We ran r2SCAN on a silicon–nitrogen defect pair (Si_Y–N_O) in cubic Y2O3 (charge +4, C1 symmetry, local vibrational mode: the highest of 6) and found that its KE(defect N)/KE(mode) is 0.62, its modal KE fraction (O neighbour, 1.46 Å from defect N) is 0.14, its modal KE fraction (O neighbour, 1.48 Å from defect N) is 0.10, its KE(defect Si)/KE(mode) is 0.10 and its tilt of the defect N atom's oscillation direction away from ⟨110⟩ is 7 deg.
We ran r2SCAN on a hydrogen–sulfur defect pair (H_i–S_As) in CuAu-I ordered In0.5Ga0.5As (In and Ga in alternate (001) planes (the real alloy is mostly random), charge 0, Cs symmetry, local vibrational mode: the highest of 5, mainly a stretch of Ga-H) and found that its KE(defect H)/KE(mode) is 0.99 and its angle of the mode eigenvector to the crystallographic c axis at the defect's hydrogen atom is 50 deg.
We ran r2SCAN on C on As's site in zinc-blende AlAs (F-43m) (charge -1, Td symmetry, local vibrational mode: the 3rd highest of 4, mostly of atoms other than the defect's C, degenerate, in a phonon gap) and found that its fractional contribution to the mode's kinetic energy from the largest contributor of 4 aluminum atoms 2.03 Å from the defect's carbon is 0.28, its KE(Al)/KE(mode) for Al at 2.03 Å from defect C (2nd highest ratio of 4 such atoms) is 0.27, its fractional contribution to the mode's kinetic energy from the 3rd largest contributor of 4 aluminum atoms 2.03 Å from the defect's carbon is 0.12, its proportion of the mode's vibrational kinetic energy localized on one Al neighbor 2.03 Å from the C of the defect (4th highest of 4 such neighbors) is 0.06, its fractional contribution of a nearby arsenic atom to the kinetic energy of the mode (greater of 2 such contributions) is 0.06 and its mode kinetic energy fraction on the smaller contributor of 2 nearby As atoms is 0.05.
When a tin–nitrogen defect pair (Sn_Ge–N_Ge) in alpha-Ge (at the measured lattice, charge -1, Cs symmetry, local vibrational mode: the highest of 2) is calculated with r2SCAN (remark: the structure may be metastable in r2SCAN), the KE(defect N)/KE(mode) is 0.92, the kinetic energy fraction of the mode localized on the larger contributor of the 2 Ge neighbors at 1.91 Å from the defect N is 0.04, the lower of the kinetic energy distribution (KED) fractions for the 2 germanium atoms 1.91 Å from the defect's nitrogen is 0.04 and the tilt of the defect N atom's oscillation direction away from ⟨110⟩ is 0 deg.
We ran r2SCAN on a beryllium–boron defect pair (Be_i–B_Ga) in wurtzite GaN (P63mc) (charge +2, Cs symmetry, local vibrational mode: the highest of 13, mainly a stretch of N-B) and found that its KE(defect B)/KE(mode) is 0.67, its modal KE fraction (N neighbour, 1.46 Å from defect B) is 0.23, its KE(defect Be)/KE(mode) is 0.07 and its angle of the mode eigenvector to the crystallographic c axis at the defect's boron atom is 5 deg.
We ran r2SCAN on a silicon–hafnium defect pair (Si_La–Hf_La) in hexagonal La2O3 (charge +2, at a 4-fold site of O, C1 but nearly Cs symmetry, local vibrational mode: the 4th highest of 4 found about its light atoms) and found that its fraction of the mode's kinetic energy on an O atom 1.66 Å from the defect's Si (larger fraction of 2 such atoms) is 0.32, its fractional contribution to the mode's kinetic energy from the smaller contributor of 2 oxygen atoms 1.66 Å from the defect's silicon is 0.31, its KE(defect Si)/KE(mode) is 0.21, its modal KE fraction (O neighbour, 1.64 Å from defect Si) is 0.12 and its angle of the mode eigenvector to the crystallographic c axis at the defect's silicon atom is 36 deg.
When a carbon–sulfur defect pair (C_i–S_C) in 4H-SiC (4H polytype, charge +1, C1 symmetry, local vibrational mode: the highest of 2 found about its light atoms, mainly a stretch of C-C) is calculated with r2SCAN, the KE(defect C)/KE(mode) is 0.62, the fraction of the mode's kinetic energy on one C atom 1.42 Å from the defect C atom is 0.33, the kinetic energy fraction of the mode localized on a Si neighbor at 1.72 Å from the defect C is 0.03 and the angle of the mode eigenvector to the crystallographic c axis at the defect's carbon atom is 60 deg.
When the carbon interstitial in w-AlN (charge +1, Cs symmetry, local vibrational mode: the only one, mainly a stretch of N-C) is calculated with r2SCAN, the KE(defect C)/KE(mode) is 0.52, the modal KE fraction (N neighbour, 1.24 Å from defect C) is 0.48 and the angle of the mode eigenvector to the crystallographic c axis at the defect's carbon atom is 52 deg.
We ran r2SCAN on a hydrogen–vacancy defect pair (H_i–v_W) in 2H-WSe2 (2H polytype, at the measured lattice, charge -2, Cs but nearly C2v symmetry, local vibrational mode: the 3rd highest of 3, a bend or wag of H across its bonds to W and W) and found that its KE(defect H)/KE(mode) is 0.99 and its angle of the mode eigenvector to the crystallographic c axis at the defect's hydrogen atom is 0 deg.
When a nitrogen–nitrogen defect pair (N_S–N_S) in 2H-WS2 (2H polytype, at the measured lattice, charge 0, Cs symmetry, local vibrational mode: the 8th highest of 8, mostly of atoms other than the defect's N and N, in a phonon gap) is calculated with r2SCAN, the kinetic energy fraction of the mode localized on a W neighbor at 2.00 Å from the defect N is 0.20, the kinetic energy fraction of the mode localized on the larger contributor of the 2 W neighbors at 2.02 Å from the defect N is 0.18, the lower of the kinetic energy distribution (KED) fractions for the 2 tungsten atoms 2.02 Å from the defect's nitrogen is 0.18, the kinetic energy fraction of the mode localized on the larger contributor of the 2 W neighbors at 2.01 Å from the defect N is 0.11 and the lower of the kinetic energy distribution (KED) fractions for the 2 tungsten atoms 2.01 Å from the defect's nitrogen is 0.11.
When a phosphorus–oxygen defect pair (P_In–O_P) in ZB InP (charge +1, C3v symmetry, local vibrational mode: the 7th highest of 7 found about its light atoms, 2-fold degenerate, in a phonon gap) is calculated with r2SCAN (remark: further local modes may be missing), the fraction of the mode's kinetic energy on a nearby In atom (3rd largest contribution among 3 such atoms) is 0.04.
We ran r2SCAN on a hydrogen–vacancy defect pair (H_i–v_Te) in zinc-blende CdTe (charge +1, C2v symmetry, local vibrational mode: the 2nd highest of 3, a bend or wag of H across its bonds to Cd and Cd) and found that its KE(defect H)/KE(mode) is 0.99 and its tilt of the defect H atom's oscillation direction away from ⟨100⟩ is 0 deg.
We ran r2SCAN on a titanium–boron defect pair (Ti_Mg–B_Mg) in B1 MgO (charge +3, Cs symmetry, local vibrational mode: the highest of 4) and found that its KE(defect B)/KE(mode) is 0.74, its fraction of the mode's kinetic energy on an O atom 1.41 Å from the defect's B (larger fraction of 2 such atoms) is 0.12, its fractional contribution to the mode's kinetic energy from the smaller contributor of 2 oxygen atoms 1.41 Å from the defect's boron is 0.10 and its tilt of the defect B atom's oscillation direction away from ⟨110⟩ is 5 deg.
We ran r2SCAN on a carbon–magnesium defect pair (C_i–Mg_C) in diamond (C) (charge -1, C1 but nearly Cs symmetry, local vibrational mode: the 2nd highest of 2 found about its light atoms, mostly of atoms other than the defect's C) and found that its fractional contribution of a nearby carbon atom to the kinetic energy of the mode (greater of 2 such contributions) is 0.49, its mode kinetic energy fraction on the smaller contributor of 2 nearby C atoms is 0.18, its fraction of the mode's kinetic energy on one C atom 1.50 Å from the defect C atom is 0.17 and its fraction of the mode's kinetic energy on one C atom 1.61 Å from the defect C atom is 0.13.
When a hydrogen–silicon defect pair (H_i–Si_Ge) in rutile GeO2 (P42/mnm) (charge +1, Cs symmetry, local vibrational mode: the 3rd highest of 4, a bend or wag of H across its bond to O) is calculated with r2SCAN, the KE(defect H)/KE(mode) is 0.85, the modal KE fraction (O neighbour, 0.99 Å from defect H) is 0.08 and the angle of the mode eigenvector to the crystallographic c axis at the defect's hydrogen atom is 0 deg.
We ran r2SCAN on a silicon–nitrogen defect pair (Si_Hf–N_O) in ordered Hf0.5Zr0.5O2 (Pc) (polar orthorhombic phase, Hf and Zr in alternate (001) planes, charge -1, at a 4-fold site of O, C1 symmetry, local vibrational mode: the 2nd highest of 3) and found that its KE(defect Si)/KE(mode) is 0.38, its modal KE fraction (O neighbour, 1.65 Å from defect Si) is 0.30, its modal KE fraction (O neighbour, 1.64 Å from defect Si) is 0.23 and its KE(defect N)/KE(mode) is 0.04.
When a silicon–aluminum defect pair (Si_In–Al_In) in bixbyite In2O3 (charge +1, C1 symmetry, local vibrational mode: the 3rd highest of 8 found about its light atoms, mainly a stretch of O-Si) is calculated with r2SCAN (remark: the structure may be metastable in r2SCAN; the defect has a further local mode, which wasn't calculated), the modal KE fraction (O neighbour, 1.70 Å from defect Si) is 0.60, the KE(defect Si)/KE(mode) is 0.29 and the tilt of the defect Si atom's oscillation direction away from ⟨111⟩ is 17 deg.
When a zinc–boron defect pair (Zn_Ga–B_Ga) in zinc-blende GaAs (charge -1, Cs symmetry, local vibrational mode: the 2nd highest of 3) is calculated with r2SCAN, the KE(defect B)/KE(mode) is 0.94, the modal KE fraction (As neighbour, 2.17 Å from defect B) is 0.02 and the tilt of the defect B atom's oscillation direction away from ⟨100⟩ is 14 deg.